DFT results

Au$_2$SnBi (Pmmn) by r2SCAN+rVV10 -> Au 5d contribution to N(E$_F$) in states per eV per Au atom 0.093, Sn 5s contribution to N(E$_F$) in states per eV per Sn atom 0.081, Sn 5p contribution to N(E$_F$) in states per eV per Sn atom 0.46, Bi 6s contribution to N(E$_F$) in states per eV per Bi atom 0.023, Bi 6p contribution to N(E$_F$) in states per eV per Bi atom 0.53
Mn$_3$Zn$_2$N (P4$_1$32) by r2SCAN -> Mn 3d contribution to N(E$_F$) in states per eV per Mn atom 0.67, Zn 3d contribution to N(E$_F$) in states per eV per Zn atom 0.010, N 2p contribution to N(E$_F$) in states per eV per N atom 0.11